Computed values

1. Zn2STe (P3m1): Stillinger-Weber (force field) atomic volume 24.3 A^3/atom
2. YMg3 (Fm-3m), at 3 GPa: PET-MAD-S 1.6 (machine-learned potential) atomic volume 22.9 A^3/atom